DFT results

Calculations on ZnTe:Ga (F-43m, N_Ga = 5.6×10²⁰ cm⁻³, 3.12% of Zn sites) (periodic array of neutral dopants, at the undoped r2SCAN+rVV10 lattice, no spin-orbit coupling) with LAK on r²SCAN geometries (remark: not checked against measurements) yield a mean energy of the minority-spin Ga s level in the conduction band (above the valence band edge) of 2.20 eV, a bottom of the minority-spin Ga s level in the conduction band (above the valence band edge) of 1.83 eV, a top of the minority-spin Ga s level in the conduction band (above the valence band edge) of 2.31 eV, a filling of the minority-spin Ga s level in the conduction band of 0.0 % and a share on Ga of the minority-spin Ga s level in the conduction band of 31 %.